Calculated properties

* barium platinum sulfide Ba₆PtS₅ (space group C2/m, No. 12), (010) face, 6.7 Å thick film: r2SCAN+rVV10 surface energy 0.91 J/m²
* intermetallic Zr₂Ni₇(001) surface (space group C2/m, No. 12), 17.9 Å thick film: SOGGA (remark: doubtful: it includes the strain energy of another functional's geometry) surface energy 2.56 J/m²
* AuInTe2 (space group P21), (100) surface, 6.8 Å film: PET-MAD-S 1.6+D3(BJ) (machine-learned potential) surface energy 0.23 J/m²
* intermetallic Ag₅Al₆(100) surface (space group C2/m, No. 12), 9.3 Å thick film: PBEsol surface energy 1.01 J/m²
* ordered In₀.₇₅Al₀.₂₅P(11-20) surface (space group R-3m, No. 166), 9.5 Å thick film: rVV10 (remark: doubtful: it includes the strain energy of another functional's geometry) surface energy 0.63 J/m²
* SrSc4Zn5 (space group P4/mmm), (110) surface, 9.6 Å film: PBEsol surface energy 1.15 J/m²
* VGaO3 (space group Cmcm), (010) surface, 12.1 Å film: r2SCAN (remark: not the ground state) surface energy 1.08 J/m²
* intermetallic IrRh(110) surface (space group Pmmn, No. 59), 6.6 Å thick film: PET-MAD-S 1.6 (machine-learned potential) surface energy 2.43 J/m²
* CoNi2Se4 (space group C2/m), (001) surface, 15.9 Å film: PET-MAD-S 1.6 (machine-learned potential) surface energy 0.99 J/m²
* hafnium vanadium indium carbide HfV₃In₂C₂ (space group P3m1, No. 156), (11-20) face, 7.6 Å thick film: HSE06 (remark: doubtful: it includes the strain energy of another functional's geometry) surface energy 2.11 J/m²
* intermetallic Y₃RhAl₃Sn₂(10-10) surface (space group P-62m, No. 189), 18.6 Å thick film: SevenNet-0 (machine-learned potential) surface energy 0.91 J/m²
* intermetallic AuNi₃Sn₃(010) surface (space group Cm, No. 8), 6.0 Å thick film: r2SCAN+rVV10 (remark: doubtful: it includes the strain energy of another functional's geometry) surface energy 1.44 J/m²